DFT results

Q: What does optB88-vdW give for a nanosheet of ordered W₀.₅Mo₀.₅Te₂?
A: The work function is 4.66 eV.

Task: estimate the AM05 result for a (110)-oriented Li₃Ag surface (#225) (thickness t = 9.1 Å).
Answer: work function 2.73 eV

Task: estimate the GGA-PBEsol result for a slab cut parallel to the (001) plane of Al₂Cu (thickness ≈ 13 Å, indexed as {111} in the underlying cubic cell).
Answer: work function 4.20 eV

Task: estimate the GGA-PBEsol result for a (010)-oriented ordered W₀.₅Mo₀.₅ surface (#65) (thickness t = 9.0 Å).
Answer: work function 4.50 eV

Task: estimate the GGA-PBE result for a (100)-oriented δ-Ni₂Si surface (thickness t = 4.9 Å).
Answer: work function 4.88 eV
In experiments on Ni2Si (Pnma), the work function is 4.94 eV.

Q: What does GGA-PBE give for a (100)-oriented MoOS surface (#65) (thickness t = 10.4 Å)?
A: The work function is 4.99 eV.

Q: What does GGA-PBE give for a (112̄0)-oriented PdAu surface (#166) (thickness t = 7.2 Å)?
A: The work function is 4.90 eV.

Task: estimate the r²SCAN result for a (100)-oriented ordered W₀.₅Mo₀.₅Si₂ surface (#65) (thickness t = 9.1 Å).
Answer: work function 4.26 eV

Q: What does r²SCAN give for V_{Ga}⁰ in a sheet of NiGa₂S₄ (28-atom simulation cell) (remark: doubtful)?
A: The work function is 6.58 eV.

Task: estimate the GGA-PBE result for a (110)-oriented bcc Fe surface (thickness t = 9.9 Å).
Answer: work function 4.88 eV
When it is measured, the work function is 5 eV (single crystal, (110) face, clean surface).

Task: estimate the DFT-LDA result for the (001) surface of Be3Cu (C2/m) (12.8 Å film).
Answer: work function 4.71 eV

Task: estimate the DFT-LDA result for a nanosheet of NbWS₄ (#8) (2-layer).
Answer: work function 6.18 eV